Computed values

Ca2AuSb (Fm-3m), at the lattice parameters of Ca2AuBi | B3LYP | calculated smallest direct gap 0.912 eV
CsKTe (P4/nmm) | hybrid DFT (HSE06) | calculated smallest direct gap 2.735 eV
SrAg2Se2 (P-3m1) | HSE12s | calculated smallest direct gap 1.607 eV
LiIrTe2 (P-3m1), shear strain of +4.5% between the [11-20] and [1-100] directions | r2SCAN+SOC (remark: doubtful: the gap is so narrow that the bands may be crossed or inverted) | calculated smallest direct gap 0.591 eV
BaAsBS4 (C2/m) | DD-RSH-CAM+SOC | calculated smallest direct gap 3.831 eV
Ba2Ga2O5 (C2/m) | DD-RSH-CAM | calculated smallest direct gap 5.979 eV
BaHfSb2O8 (P-3m1) | hybrid DFT (HSE06) | calculated smallest direct gap 4.363 eV
γ-InSe (R3m), -3% strain along the [1-100] axis, no transverse cell relaxation | evGW@r2SCAN | calculated smallest direct gap 1.784 eV; vs experiment: unstrained InSe (rhombohedral, R3m): smallest direct gap = 1.35 eV
RbPSe3 (Immm) | hybrid DFT (HSE06) | calculated smallest direct gap 1.588 eV
CsK2P (Fm-3m), at the lattice parameters of RbK2P | hybrid DFT (HSE06) | calculated smallest direct gap 2.208 eV
CaZnSbH (R-3m) | hybrid DFT (HSE06) | calculated smallest direct gap 2.272 eV
AgGaSe2O8 (C2/m), ε_biax = -3% in the (001) plane, all other strains zero | HSEsol | calculated smallest direct gap 3.409 eV